{"formula": "TiIrCuAl", "sg": "F-43m", "xc": "r2SCAN", "E_f [eV per atom]": -0.7}
{"formula": "TiTa2Ru4Al", "sg": "R-3m", "xc": "r2SCAN", "E_f [eV per atom]": -0.7}
{"formula": "TlAuI6", "sg": "C2/m", "xc": "optB88-vdW", "remark": "doubtful: it includes the strain energy of another functional's geometry", "E_f [eV per atom]": -0.5}
{"formula": "CaAu2Zn5", "sg": "Immm", "xc": "vdW-DF3-opt2", "remark": "doubtful: it includes the strain energy of another functional's geometry", "E_f [eV per atom]": -0.3}
{"formula": "Pd6BC", "sg": "P312", "xc": "LAK", "remark": "doubtful: it includes the strain energy of another functional's geometry", "E_f [eV per atom]": 0.0}
{"formula": "CaIrB", "sg": "C2/m", "xc": "PET-OMAD-S (machine-learned potential)", "remark": "doubtful", "E_f [eV per atom]": -0.5}
{"formula": "Ti3Co3Pt2Al2", "sg": "C2/m", "xc": "r2SCAN", "E_f [eV per atom]": -0.7}
{"formula": "MgZrTiO5", "sg": "C2/m", "xc": "WC", "remark": "doubtful: it includes the strain energy of another functional's geometry", "E_f [eV per atom]": -3.2}
{"formula": "LaRhNiSnSb", "sg": "P4/nmm", "xc": "SevenNet-l3i5 (machine-learned potential)", "E_f [eV per atom]": -0.8}
{"formula": "PtNiCuRu", "sg": "Imm2", "xc": "r2SCAN", "E_f [eV per atom]": 0.1}
{"formula": "Rb2CdNiF6", "sg": "Fm-3m", "xc": "PBEsol", "remark": "not the ground state", "E_f [eV per atom]": -2.3}
{"formula": "Ti5Si2N3", "sg": "Immm", "xc": "BEEF-vdW", "E_f [eV per atom]": -1.1}
{"formula": "NaSnF2Br", "sg": "P21/m", "xc": "PBEsol", "E_f [eV per atom]": -2.1}
{"formula": "TaMoSe4", "sg": "Pm", "xc": "rVV10", "E_f [eV per atom]": -0.7}
{"formula": "Ge2SbAsF10", "sg": "P1", "xc": "r2SCAN+rVV10", "E_f [eV per atom]": -2.3}
{"formula": "SrPdRuGe2", "sg": "I-4m2", "xc": "r2SCAN+SOC", "remark": "doubtful: it includes the strain energy of another functional's geometry", "E_f [eV per atom]": -0.7}